Computed values

| Compound | Symmetry | Case | Theory | Result |
|---|---|---|---|---|
| double perovskite Ba2ScTaO6 | - | temperature: 300, grain: 20 | r²SCAN | lattice thermal conductivity in its best direction at 300 K by the Boltzmann equation in r2SCAN 7.53 W/(m K); mean lattice thermal conductivity with one isotope of each element at 300 K by the Boltzmann equation in r2SCAN 7.56 W/(m K); share of the heat-carrying phonons' scattering that is by four-phonon collisions at 300 K by the Boltzmann equation in r2SCAN 8 %; free path beyond which half of the heat is carried at 300 K by the Boltzmann equation in r2SCAN 24.4 nm |
| K3InP2 | Ibam | temperature: 300 | r²SCAN+rVV10 | lattice thermal conductivity in its best direction at 300 K by the Boltzmann equation in r2SCAN 1.28 W/(m K); lattice thermal conductivity in its worst direction at 300 K by the Boltzmann equation in r2SCAN 1.04 W/(m K); ratio of the best direction's lattice thermal conductivity to the worst's at 300 K by the Boltzmann equation in r2SCAN 1.23; mean lattice thermal conductivity with one isotope of each element at 300 K by the Boltzmann equation in r2SCAN 1.14 W/(m K); mean width of the phonons, as a share of their frequency, in r2SCAN with dispersion forces at 300 K 3.8 %; share of the lattice thermal conductivity that is tunnelling between modes in r2SCAN with dispersion forces at 300 K 14 % |
| BaGa2Se4 | Cccm, orthorhombic | temperature: 300 | r²SCAN | lattice thermal conductivity in its best direction at 300 K by the Boltzmann equation in r2SCAN 4.05 W/(m K); mean lattice thermal conductivity with one isotope of each element at 300 K by the Boltzmann equation in r2SCAN 2.36 W/(m K); share of the heat-carrying phonons' scattering that is by four-phonon collisions at 300 K by the Boltzmann equation in r2SCAN 8 %; free path beyond which half of the heat is carried at 300 K by the Boltzmann equation in r2SCAN 24.0 nm |
| γ-MgH2 | Pbcn, orthorhombic | temperature: 300 | r²SCAN | lattice thermal conductivity in its best direction at 300 K by the Boltzmann equation in r2SCAN 23.48 W/(m K); mean lattice thermal conductivity with one isotope of each element at 300 K by the Boltzmann equation in r2SCAN 23.01 W/(m K); share of the heat-carrying phonons' scattering that is by four-phonon collisions at 300 K by the Boltzmann equation in r2SCAN 4 %; free path beyond which half of the heat is carried at 300 K by the Boltzmann equation in r2SCAN 39.2 nm; lattice thermal conductivity along a at 300 K by the Boltzmann equation in r2SCAN 20.26 W/(m K); lattice thermal conductivity along b at 300 K by the Boltzmann equation in r2SCAN 18.00 W/(m K) |